DFT results

When monoclinic K$_4$Pd(PO$_4$)$_2$ in C2/m, No. 12 is calculated with DFT (r2SCAN), the EFG V$_{zz}$ (P) is 3.58 ×10²¹ V/m² and the EFG asymmetry parameter η at the P site is 0.60.

We ran r2SCAN+U on NaMnGeF5 in C2/c and found that its spacing between the uppermost valence band and the next one of like spin is 0.02 eV.

When trigonal Bi$_2$In$_2$Te$_5$ in P$\bar{3}$m1, No. 164 is calculated with r2SCAN+rVV10, the volume-specific absorption cross-section σ$_{abs}$/V of a small sphere in H₂O (400–700 nm) is 10 μm²/μm³ and the volume-specific absorption cross-section σ$_{abs}$/V of a small sphere in H₂O (700–1350 nm) is 3.4 μm²/μm³.

When AgZnIn in P3m1 is calculated with DFT (r2SCAN), the N(E$_F$) is 0.33 per eV per atom.

We ran DFT (r2SCAN) on YbAlO$_3$ perovskite and found that its nearest-neighbour Al–O distance is 1.89 Å and its nearest-neighbour Yb–O distance is 2.20 Å.

We ran DFT (r2SCAN) on Mg2Rh4AlSn in P4/mmm and found that its Fermi-level density of states g(E$_F$) in the presence of SOC is 0.19 per eV per atom.

We ran DFT (r2SCAN) on tetragonal AgGaAl$_6$ in P4/mmm, No. 123 and found that its interband imaginary permittivity ε″ at 0.5 eV is 179, its interband imaginary permittivity ε″ at 0.75 eV is 103, its interband imaginary permittivity ε″ at 1 eV is 59, its interband imaginary permittivity ε″ at 1.25 eV is 47, its interband imaginary permittivity ε″ at 1.5 eV is 31 and its interband imaginary permittivity ε″ at 2 eV is 16.

We ran DFT (r2SCAN) on tetragonal K$_3$BeF$_5$ in I4/mcm, No. 140 and found that its electron effective mass m* is 0.56 m0.

When triclinic C$_{10}$H$_{18}$Cl$_4$CoN$_2$O$_2$ in P$\bar{1}$, No. 2 is calculated with r2SCAN+rVV10, the density-of-states mass of conduction electrons is 11 m0, the conduction band effective density of states N$_c$ at room temperature is 9e+20 cm^-3, the CB1–CB2 separation within the CBM spin channel is 0.00 eV, the ΔE from CBM to opposite-spin CBM is 1.16 eV, the m*$_{DOS}$,h is 19 m0 and the hole effective density of states (Nv) at room temperature is 2e+21 cm^-3.

We ran hybrid DFT (HSE06) on orthorhombic Pa$_2$O$_2$Cl$_5$ in Cmmm, No. 65 and found that its computed smallest valence-to-conduction band separation at the same k-point is 0.65 eV.

When AgAu3 in Cmmm is calculated with DFT (r2SCAN), the unscreened intraband plasma energy is 8.75 eV, the smallest principal value of unscreened ħω_p is 8.50 eV, the plasmonic figure of merit −ε′/ε″ at 633 nm is 8.0, the solar-weighted absorptance of an optically thick sample is 19 %, the daylight transmission at 10 nm thickness is 64 % and the hyperbolic spectral bandwidth Δ(ħω) is 0.00 eV.

When trigonal LaAlSi$_2$ in P$\bar{3}$m1, No. 164 is calculated with DFT (r2SCAN), the unscreened intraband plasma energy is 3.78 eV, the smallest principal value of unscreened ħω_p is 1.53 eV, the position of the lowest plasmon resonance is 14.45 eV, the solar-weighted absorptance of an optically thick sample is 47 %, the daylight transmission at 10 nm thickness is 30 % and the hyperbolic spectral bandwidth Δ(ħω) is 0.58 eV.